## Be1 Na2 S4 Ti1 (space group I-4)
r²SCAN results
electron effective mass for density of states calculations: 1.9 m0
effective density of states in the conduction band at room temperature: 6.6e+19 cm^-3
energy separation to the next conduction band: 0.30 eV
effective mass of holes: 3.4 m0
hole DOS mass mdh: 12 m0
valence band effective density of states Nv at room temperature: 1.1e+21 cm^-3

## KCd2Zn2P3 (space group R-3m)
r²SCAN results
electron effective mass for density of states calculations: 0.12 m0
effective density of states in the conduction band at room temperature: 1.1e+18 cm^-3
energy separation to the next conduction band: 0.70 eV
effective mass of holes: 0.62 m0
hole DOS mass mdh: 1.6 m0
valence band effective density of states Nv at room temperature: 5.2e+19 cm^-3

## Be1 F6 Li2 Na1 (space group C2/c)
r²SCAN results
electron effective mass for density of states calculations: 30 m0
effective density of states in the conduction band at room temperature: 4.1e+21 cm^-3
separation between the lowest conduction band and the next one of the same spin: 0.00 eV
effective mass of holes: 22 m0
hole DOS mass mdh: 16 m0
valence band effective density of states Nv at room temperature: 1.6e+21 cm^-3

## Br6 Ti1 V1 (space group P-31m)
r²SCAN+U+rVV10 results
electron effective mass for density of states calculations: 6.5 m0
effective density of states in the conduction band at room temperature: 4.1e+20 cm^-3
separation between the lowest conduction band and the next one of the same spin: 0.21 eV
effective mass of holes: 6.9 m0
hole DOS mass mdh: 12 m0
valence band effective density of states Nv at room temperature: 1e+21 cm^-3

## I5 Rb1 Tl4 (space group Immm)
r²SCAN+rVV10 results
electron effective mass for density of states calculations: 1.1 m0
effective density of states in the conduction band at room temperature: 3e+19 cm^-3
energy separation to the next conduction band: 0.12 eV
effective mass of holes: 0.71 m0
hole DOS mass mdh: 1.5 m0
valence band effective density of states Nv at room temperature: 4.4e+19 cm^-3

## Al1 Fe1 Ir1 Zr1 (space group F-43m)
r²SCAN results
electron effective mass for density of states calculations: 4.3 m0
effective density of states in the conduction band at room temperature: 2.2e+20 cm^-3
energy separation to the next conduction band: 0.00 eV
effective mass of holes: 0.40 m0
hole DOS mass mdh: 1.0 m0
valence band effective density of states Nv at room temperature: 2.5e+19 cm^-3

## C8H6AgNO2 (space group P21/c)
r²SCAN+rVV10 results
electron effective mass for density of states calculations: 7.3 m0
effective density of states in the conduction band at room temperature: 5e+20 cm^-3
energy separation to the next conduction band: 0.00 eV
effective mass of holes: 7.5 m0
hole DOS mass mdh: 7.2 m0
valence band effective density of states Nv at room temperature: 4.9e+20 cm^-3

## NiAs-type BaO (space group P63/mmc)
r²SCAN results
electron effective mass for density of states calculations: 1.3 m0
effective density of states in the conduction band at room temperature: 3.6e+19 cm^-3
energy separation to the next conduction band: 2.28 eV
effective mass of holes: 1.2 m0
hole DOS mass mdh: 2.8 m0
valence band effective density of states Nv at room temperature: 1.2e+20 cm^-3

## CaCO3 (calcium carbonate) (space group P321)
r²SCAN results
electron effective mass for density of states calculations: 2.0 m0
effective density of states in the conduction band at room temperature: 7e+19 cm^-3
energy separation to the next conduction band: 0.12 eV
effective mass of holes: 3.6 m0
hole DOS mass mdh: 9.1 m0
valence band effective density of states Nv at room temperature: 6.8e+20 cm^-3

## As2 Mg1 Rb4 (space group R-3m)
r²SCAN+rVV10 results
electron effective mass for density of states calculations: 0.23 m0
effective density of states in the conduction band at room temperature: 2.8e+18 cm^-3
energy separation to the next conduction band: 2.28 eV
effective mass of holes: 3.3 m0
hole DOS mass mdh: 7.2 m0
valence band effective density of states Nv at room temperature: 4.9e+20 cm^-3

## As1 Ni1 O4 Tl1 (space group R-3)
r²SCAN+U results
electron effective mass for density of states calculations: 1.8 m0
effective density of states in the conduction band at room temperature: 5.9e+19 cm^-3
separation between the lowest conduction band and the next one of the same spin: 0.01 eV
effective mass of holes: 5.3 m0
hole DOS mass mdh: 7.1 m0
valence band effective density of states Nv at room temperature: 4.8e+20 cm^-3

## Na2Tl2PdO6 (space group C2/m)
r²SCAN results
electron effective mass for density of states calculations: 0.50 m0
effective density of states in the conduction band at room temperature: 8.8e+18 cm^-3
energy separation to the next conduction band: 0.74 eV
effective mass of holes: 2.6 m0
hole DOS mass mdh: 5.2 m0
valence band effective density of states Nv at room temperature: 3e+20 cm^-3

## Na3UNp2S6 (space group C2/m)
r²SCAN results
electron effective mass for density of states calculations: 1.3 m0
effective density of states in the conduction band at room temperature: 3.8e+19 cm^-3
separation between the lowest conduction band and the next one of the same spin: 0.13 eV
effective mass of holes: 4.1 m0
hole DOS mass mdh: 8.0 m0
valence band effective density of states Nv at room temperature: 5.6e+20 cm^-3

## Ca5 N5 Nb1 (space group Cm)
r²SCAN results
electron effective mass for density of states calculations: 0.68 m0
effective density of states in the conduction band at room temperature: 1.4e+19 cm^-3
energy separation to the next conduction band: 1.18 eV
effective mass of holes: 4.4 m0
hole DOS mass mdh: 4.3 m0
valence band effective density of states Nv at room temperature: 2.2e+20 cm^-3

## Al3 Ca3 Nb1 O14 Si2 (space group P321)
r²SCAN results
electron effective mass for density of states calculations: 7.3 m0
effective density of states in the conduction band at room temperature: 5e+20 cm^-3
energy separation to the next conduction band: 0.01 eV
effective mass of holes: 5.3 m0
hole DOS mass mdh: 8.4 m0
valence band effective density of states Nv at room temperature: 6.1e+20 cm^-3

## Ag1 Cl6 Np1 (space group R-3)
r²SCAN+rVV10 results
electron effective mass for density of states calculations: 11 m0
effective density of states in the conduction band at room temperature: 9.4e+20 cm^-3
separation between the lowest conduction band and the next one of the same spin: 0.01 eV
spin splitting between the conduction band edges: 0.87 eV
effective mass of holes: 2.7 m0
hole DOS mass mdh: 4.0 m0

## Li2 Na2 O6 Te1 Zn1 (space group C2)
r²SCAN results
electron effective mass for density of states calculations: 0.46 m0
effective density of states in the conduction band at room temperature: 7.8e+18 cm^-3
energy separation to the next conduction band: 3.75 eV
effective mass of holes: 6.5 m0
hole DOS mass mdh: 11 m0
valence band effective density of states Nv at room temperature: 8.9e+20 cm^-3

## Co2 F7 Tl3 (space group C2)
r²SCAN+U+rVV10 results
electron effective mass for density of states calculations: 0.91 m0
effective density of states in the conduction band at room temperature: 2.2e+19 cm^-3
separation between the lowest conduction band and the next one of the same spin: 0.02 eV
effective mass of holes: 22 m0
hole DOS mass mdh: 16 m0
valence band effective density of states Nv at room temperature: 1.6e+21 cm^-3

## Cl7 Cs2 Nb3 O5 (space group C2/c)
r²SCAN+rVV10 results
electron effective mass for density of states calculations: 9.8 m0
effective density of states in the conduction band at room temperature: 7.7e+20 cm^-3
energy separation to the next conduction band: 0.00 eV
effective mass of holes: 6.5 m0
hole DOS mass mdh: 7.1 m0
valence band effective density of states Nv at room temperature: 4.7e+20 cm^-3

## K2MgCl3F (space group Immm)
r²SCAN results
electron effective mass for density of states calculations: 0.43 m0
effective density of states in the conduction band at room temperature: 7.2e+18 cm^-3
energy separation to the next conduction band: 1.16 eV
effective mass of holes: 2.2 m0
hole DOS mass mdh: 3.0 m0
valence band effective density of states Nv at room temperature: 1.3e+20 cm^-3

## LaSbO4 (lanthanum orthoantimonate) (space group C2/c)
r²SCAN results
electron effective mass for density of states calculations: 0.48 m0
effective density of states in the conduction band at room temperature: 8.3e+18 cm^-3
energy separation to the next conduction band: 0.94 eV
effective mass of holes: 3.0 m0
hole DOS mass mdh: 6.1 m0
valence band effective density of states Nv at room temperature: 3.7e+20 cm^-3

## Ba3 Sb2 Se7 (space group C2/c)
r²SCAN+rVV10 results
electron effective mass for density of states calculations: 1.8 m0
effective density of states in the conduction band at room temperature: 6.2e+19 cm^-3
energy separation to the next conduction band: 0.00 eV
effective mass of holes: 4.4 m0
hole DOS mass mdh: 6.0 m0
valence band effective density of states Nv at room temperature: 3.7e+20 cm^-3

## B1 Ba1 Cu1 Se3 (space group C2/m)
r²SCAN+rVV10 results
electron effective mass for density of states calculations: 0.96 m0
effective density of states in the conduction band at room temperature: 2.3e+19 cm^-3
energy separation to the next conduction band: 1.01 eV
effective mass of holes: 0.68 m0
hole DOS mass mdh: 2.2 m0
valence band effective density of states Nv at room temperature: 8.2e+19 cm^-3

## Bi3 Rb3 S8 Zr1 (space group R-3m)
r²SCAN+rVV10 results
electron effective mass for density of states calculations: 0.63 m0
effective density of states in the conduction band at room temperature: 1.3e+19 cm^-3
energy separation to the next conduction band: 0.43 eV
effective mass of holes: 0.98 m0
hole DOS mass mdh: 3.6 m0
valence band effective density of states Nv at room temperature: 1.7e+20 cm^-3

## LiHgPd2F8 (space group C2/m)
r²SCAN results
electron effective mass for density of states calculations: 8.2 m0
effective density of states in the conduction band at room temperature: 5.9e+20 cm^-3
separation between the lowest conduction band and the next one of the same spin: 0.54 eV
effective mass of holes: 9.6 m0
hole DOS mass mdh: 14 m0
valence band effective density of states Nv at room temperature: 1.3e+21 cm^-3

## Al1 Ba5 O11 Rh2 (space group Pnma)
r²SCAN results
electron effective mass for density of states calculations: 9.9 m0
effective density of states in the conduction band at room temperature: 7.8e+20 cm^-3
separation between the lowest conduction band and the next one of the same spin: 0.00 eV
spin splitting between the conduction band edges: 2.21 eV
effective mass of holes: 4.8 m0
hole DOS mass mdh: 3.5 m0

## Bi3 In1 S6 (space group Cmc21)
r²SCAN+rVV10 results
electron effective mass for density of states calculations: 1.2 m0
effective density of states in the conduction band at room temperature: 3.4e+19 cm^-3
energy separation to the next conduction band: 0.00 eV
effective mass of holes: 1.7 m0
hole DOS mass mdh: 8.0 m0
valence band effective density of states Nv at room temperature: 5.7e+20 cm^-3

## CsAg2AsO4 (space group I-42m)
r²SCAN results
electron effective mass for density of states calculations: 0.32 m0
effective density of states in the conduction band at room temperature: 4.6e+18 cm^-3
energy separation to the next conduction band: 4.01 eV
effective mass of holes: 1.7 m0
hole DOS mass mdh: 1.7 m0
valence band effective density of states Nv at room temperature: 5.5e+19 cm^-3

## Ge1 Rb1 S1 Se2 Tl1 (space group C2/m)
r²SCAN+rVV10 results
electron effective mass for density of states calculations: 1.9 m0
effective density of states in the conduction band at room temperature: 6.4e+19 cm^-3
energy separation to the next conduction band: 0.56 eV
effective mass of holes: 1.1 m0
hole DOS mass mdh: 2.9 m0
valence band effective density of states Nv at room temperature: 1.3e+20 cm^-3

## O5 Os1 Rb3 (space group Cmcm)
r²SCAN results
electron effective mass for density of states calculations: 2.7 m0
effective density of states in the conduction band at room temperature: 1.1e+20 cm^-3
separation between the lowest conduction band and the next one of the same spin: 0.14 eV
effective mass of holes: 27 m0
hole DOS mass mdh: 15 m0
valence band effective density of states Nv at room temperature: 1.5e+21 cm^-3

## In2TiO5 (indium titanate) (space group Cmcm)
r²SCAN results
electron effective mass for density of states calculations: 1.4 m0
effective density of states in the conduction band at room temperature: 4.1e+19 cm^-3
energy separation to the next conduction band: 0.00 eV
effective mass of holes: 1.8 m0
hole DOS mass mdh: 4.4 m0
valence band effective density of states Nv at room temperature: 2.3e+20 cm^-3

## Al1 O8 Pt3 Rb1 (space group Cm)
r²SCAN results
electron effective mass for density of states calculations: 6.6 m0
effective density of states in the conduction band at room temperature: 4.2e+20 cm^-3
energy separation to the next conduction band: 0.20 eV
effective mass of holes: 2.9 m0
hole DOS mass mdh: 3.7 m0
valence band effective density of states Nv at room temperature: 1.8e+20 cm^-3